Simulation summary

interstitial O in amorphous In-Ga-Zn oxide (In:Ga:Zn = 1:4:1), at a site where it rests at charge 0 as a peroxide ion, with O bonded to Zn at 1.96 Å, Ga at 2.08 Å, and O bonded to Ga at 1.88 Å, Zn at 2.08 Å, Fermi level at the conduction band minimum, against ½O2 by HSE06 (remark: a learned potential made the glass; not checked against measurements, and a related check on crystals missed; a single hole may be bound too weakly; one site in one model) → E$_{f}$ (q = -1) 0.17 eV
tetragonal (P42/nmc) ZrO2 with Gd on 6.25% of the cation sites and Nb on 6.25% of the cation sites, stress-free, one quasi-random Zr28Gd2Nb2O64 cell by r²SCAN+rVV10 → CN_eff(Gd) 7.8, mean bond length of gadolinium atoms 2.337 Å, CN_eff(Zr) 6.7, mean bond length of zirconium atoms 2.154 Å, CN_eff(Nb) 4.3, mean bond length of niobium atoms 1.923 Å
Al$_{3}$V (vanadium trialuminide) (I4/mmm, no. 139), TiAl3-type (D0_22), 0.2 at.% Al-rich by RPBE + dilute-defect thermodynamics (remark: the same calculation in r2SCAN missed its lab check on diffusion in compounds; uses lower magnetic states in which it wasn't relaxed) → effective activation energy for V-vacancy-mediated diffusion in the basal plane at 300 °C (formation + migration) 3.46 eV, apparent basal-plane diffusion activation energy at 300 °C, Al antisite–vacancy complex mechanism, formation plus migration 3.70 eV, apparent basal-plane diffusion activation energy at 300 °C, V antisite–vacancy complex mechanism, formation plus migration 5.56 eV
gas-phase reaction AlBrCl2 → AlCl2 + Br by RPBE//PBE0-D3(BJ) (remark: not checked against measurements) → heat of reaction, ΔH, at 298 K 370.2 kJ/mol
bare, unpassivated amorphous InGaZnO$_{4}$, N atom (in C9H17N2Zr; bonded to 2 C and Zr, and to Zn of the surface; one of 2 alike) of reacted ZrCp(NMe2)3 (split into C9H17N2Zr (on O and Zn) and C2H6N (on Ga)), adsorbed at an areal density of 0.86/nm² by r²SCAN on r²SCAN+rVV10 geometries (remark: one small patch, and a learned potential made the glass; other products may be lower) → Bader effective charge of nitrogen in the ground state -1.29 e, Bader charge of N with the core hole (hole charge included) -1.21 e, gain in QTAIM electron population of the adsorbate due to the core hole (exaggerates the charge transfer) 0.24, range (max − min) of N 1s shifts over like atoms in the initial-state approximation 0.27 eV
otherwise hydrogen-covered 4H-SiC(11-20), reaction SiF4(g) → SiF3* + F* (dissociative adsorption; SiF3 goes to the C atom and F to the Si atom) at two bonded surface atoms (bare Si and bare C), 1.07 nm² simulation cell by ωB97M-V//r²SCAN+rVV10 (remark: r2SCAN+rVV10 missed its lab check on barriers) → activation barrier from the adsorbed state 0.10 eV, transition state energy with respect to the isolated reactants -0.31 eV, ΔE‡_rev 2.61 eV, energetic span of the reaction path (largest rise from any state to a later one) 0.10 eV
surface reaction Mo(NH$_{2}$)I$_{4}$(ads) → Mo(HI)(NH)I$_{3}$(ads) on Mo/N-terminated β-Mo$_{2}$N(001) by optB88-vdW//rev-vdW-DF2 (remark: the same calculation in rev-vdW-DF2 missed its lab check; only an estimate, as no saddle converged) → energy barrier for the surface reaction from the adsorbed initial state 1.68 eV
gaseous MoCl4(OEt)⁻, triplet, anion of: tetrachloro(ethoxo)molybdenum by ωB97X-D3(BJ) → maximum Hirshfeld N$_{α}$ − N$_{β}$ on one Cl atom 0.10, net Hirshfeld spin of the OC2H5 fragment 0.06
3-atom Ru cluster on chlorinated monoclinic HfO2(-111), with 2.3 terminal Cl and 6.9 bridging Cl per nm², lowest-energy structure found, surface reactions included by r²SCAN+rVV10 (remark: may include a change of the surface itself; it reacts with the surface, and a lower structure may well be missing) → shortest Ru-Ru distance in the cluster 2.24 Å, shortest interatomic distance to Cl in the surface 2.33 Å, net Bader charge of the cluster 0.39 e, cluster net spin magnetic moment from Hirshfeld analysis 0.2 Bohr magnetons, metal–support adhesion energy of the whole cluster, with the free cluster held in its adsorbed shape (positive if bound) 6.80 eV
gaseous WH2, name: tungsten dihydride by ωB97M-V//ωB97X-D3(BJ) (remark: not checked against measurements) → vertical ionization energy 8.28 eV, adiabatic ionization energy (rearranged cation) 8.31 eV, adiabatic electron affinity (AEA) 0.74 eV, vertical detachment energy (VDE) of the anion 1.74 eV
Si$_{3}$H$_{8}$ on Si-precovered (8.8 nm⁻²), Si-terminated C54-TiSi$_{2}$(111), periodic surface cell of 1.36 square nanometres by rev-vdW-DF2 (remark: this method missed its lab check on clean surfaces; an adsorbed state may be short-lived; it may split as it lands; it binds differently on the clean surface) → adsorption energy penalty vs. the clean surface (positive = weaker binding) 0.29 eV
a-Ga-Zn-O (cation ratio Ga:Zn = 1:1), Ga atom (with a share of the trapped electrons; neighbours O at 1.88, 1.92 and 2.00 Å; nearest metal Ga at 2.41 Å; 2.68 Å from the defect) at interstitial H (charge -1; as a hydroxyl; nearest metals Ga at 2.4 Å, Ga at 2.5 Å, Zn at 2.5 Å, Ga at 2.7 Å and Ga at 2.9 Å) by HSE06 ΔSCF on r²SCAN geometries (remark: not checked against measurements; a learned potential made the glass; metals trap two of the electrons, and in HSE06 such forms are almost never as stable as charge +1; includes a lasting rearrangement of the glass; without the cell's charged background, about 0.2 eV higher per unit of positive charge) → Ga 2p core-level binding energy shift relative to the Ga average in the defect-free film -0.32 eV
C (Fd-3m), interstitial Na, charge +1, no free-carrier scattering by r²SCAN + T-matrix and Boltzmann transport (remark: this method missed its lab check on dopants that give free carriers) → defect concentration for a 10% reduction in lattice thermal conductivity at room temperature 1.3e+18 cm^-3, defect concentration for a 50% reduction in lattice thermal conductivity at room temperature 1.7e+19 cm^-3
oxygen vacancy in amorphous gallium–zinc oxide (Ga:Zn atomic ratio 2:1), 168-atom supercell, sample 3 by HSE06 (relaxed in HSE06) (remark: a learned potential made the glass; not checked against measurements; the RPA puts such levels lower in energy) → (+2/0) charge transition level below the conduction band minimum, between the most stable site of each charge state 0.10 eV
(001)-oriented polar orthorhombic Hf$_{0.5}$Zr$_{0.5}$O$_{2}$ (space group Pca2_1) between short-circuited titanium-terminated TiN(111) electrodes, 8 cation planes thick, ordered alloy, rock-salt TiN strained to fit the film, abrupt single-domain model, polarization counted from cubic fluorite, with 1/2 O added for each outermost cation at its top interface, polarized toward the top interface, at the interface that the polarization points toward by r²SCAN+rVV10 (remark: not checked against measurements; the film reconstructed here) → vertical distance between the outermost film cations and the electrode's surface plane 2.71 Å, Δz$_{buckling}$ (first electrode layer) 0.10 Å, σ$_{Bader}$ (electrode half next to the interface) 7.97 e/nm², mean O Bader charge (outermost O sites of the film) -1.39 e, greatest out-of-plane protrusion of the film's O atoms past its interfacial cation layer 1.50 Å
dissociative ionization of gas-phase SnOF by electron impact to give SnF⁺ + O + 2e⁻ by ωB97M-V//ωB97X-D3(BJ) (remark: not checked against measurements) → minimum energy thermochemically required for the reaction at 0 K 10.66 eV